| Crystal | Symmetry | Case | Theory | Remark | Result |
|---|---|---|---|---|---|
| interstitial H in amorphous In-Zn-O with an In/Zn atomic ratio of 1/3 | - | 153-atom sample no. 2, Fermi level at the conduction band minimum, against ½H2 | r2SCAN meta-GGA | a learned potential made the glass; the activation energy is too high, to judge by measurements | E_form,min + E_mig (long-range), charge +1 -0.09 eV |
| the Σ41 (910)[001] symmetric tilt grain boundary in fcc Cu | - | - | DFT (PBEsol) | not checked against measurements; may depend on the cell's size | interfacial work of separation 3.06 J m⁻² |
| the reaction CH3OH* → CH2OH* + H* on Ru(0001) precovered with 1.3 PhEt per nm² | - | 1.59 nm² cell, PhEt: ethylbenzene | RPBE//rev-vdW-DF2 | any barrier to entering the layer is left out | transition-state energy referenced to the vapour-phase reactant 1.18 eV |
| low-cristobalite SiO2 (101) facet terminated by single silanols at 4.9/nm² | - | O atom (in C3H11HfO3Si; bonded to H and Hf; accepting an H bond from O; one of 2 alike) of the adsorbed product of the step Hf-O-H* + SiMe3(NMe2) → Hf-O-SiMe3* + HNMe2 (earlier: HfCl4 binds at O-H and loses Cl as HCl, then H2O replaces the grafted group's Cl with OH, releasing HCl (three times)), coverage 0.61 per nm² | HSE06 ΔSCF on r2SCAN+rVV10 geometries | its lab check passed, but had no case like this; the product may have lower forms | O 1s core-level binding energy (CLBE, from the surface's pre-adsorption vacuum level, aligned to one measured peak) 537.63 eV; XPS chemical shift of O 1s from the substrate component -0.33 eV |
| EtSH adsorbed on bare bixbyite In2O3(111) | - | coverage 0.56 per nm², intact | r2SCAN+rVV10 | not checked against measurements; at best metastable, as a reacted form is lower in r2SCAN+rVV10 | adsorption energy (negative if bound) -1.06 eV |
| amorphous InGaZnO4 with 6.9 OH per nm² | - | reaction OH* + BuSH → SBu* + H2O (BuSH = butanethiol), 1.16 nm² cell | HSE06-D3(BJ)//r2SCAN+rVV10 | r2SCAN+rVV10 missed its lab check on barriers; one patch of a glass that a learned potential made; the slab has a lower form | energy barrier with respect to the adsorbed state 0.31 eV; TS energy relative to separated reactants -0.67 eV |
| Al-doped t-ZrO2 (P42/nmc) with 6.25% cation substitution, 1.56% charge-compensating and 3.12% uncompensated O vacancies per O site | - | stress-free, one quasi-random Zr30Al2O61 cell | r2SCAN meta-GGA | not checked against measurements | mean optical dielectric constant 5.38 |
| Zr-doped SnO2 (P42/mnm, 3.12% of Sn sites substituted, 8.6×10²⁰ cm⁻³) | - | periodic array of neutral dopants, at the undoped r2SCAN lattice, no spin-orbit coupling | TASK on r2SCAN geometries | not checked against measurements | host-band free-carrier count per dopant 0.00 |
| m-hafnium oxide | - | H_i-Sn_Hf pair, charge -1, C1 symmetry, local vibrational mode: the 2nd highest of 3 | PBEsol at r2SCAN's lattice | - | harmonic wavenumber 1314 cm-1 |
| molybdenum (Mo) | Im-3m | under a constant hydrostatic pressure of 4 GPa, in tension along [111], other stresses relaxed, stress and strain counted from the hydrostatic state | r2SCAN meta-GGA | - | shortest interatomic distance d(Mo–Mo) at the highest stress for pairs that were neighbours before straining 2.64 Å; largest separation of initially neighboring molybdenum atoms at the highest stress reached 3.40 Å |
| calcium monosilicide (CaSi) | Cmcm | jump of one host Ca atom into a neighboring Ca vacancy, 3.9 Å jump with fractional vector 0, 0, -1 | r2SCAN + a wind-force scattering model | this method missed its lab check; the calculated sign isn't robust | electron-wind parameter K = ρZ_wind for I ∥ jump vector, counted negative when the wind drives the atom along the electron flow -29 micro-ohm cm |
| zincblende Ge0.5Si0.5 | F-43m | W_Si, ordered model, neutral, 2 unpaired electrons, 1e20 defects/cm³ | PBEsol (partly with r2SCAN force constants) + T-matrix and Boltzmann transport | the same calculation in r2SCAN missed its lab check; leaves out scattering by the defect's spin or reorientation; from a small supercell, whose images affect the defect strongly; the real, disordered material conducts heat much less well | lattice thermal conductivity reduction at 300 K 70 %; extra thermal resistivity at T = 300 K 21 m K/kW |